HSE06 (relaxed in HSE06) + transition-state theory with r2SCAN prefactors predicts that an O vacancy in amorphous InGaZnO4 of low density (5.24 g/cm³) (168-atom sample no. 4) (remark: a learned potential made the glass; not checked against measurements) has a trap-limited defect diffusivity at 100 °C as log10(D in cm²/s), E<sub>F</sub> at the CBM, trapping in charge state 0 of -25.5, a trap-limited defect diffusivity at 200 °C as log10(D in cm²/s), E<sub>F</sub> at the CBM, trapping in charge state 0 of -20.7, a trap-limited defect diffusivity at 300 °C as log10(D in cm²/s), E<sub>F</sub> at the CBM, trapping in charge state 0 of -17.6 and a trap-limited defect diffusivity at 400 °C as log10(D in cm²/s), E<sub>F</sub> at the CBM, trapping in charge state 0 of -15.3.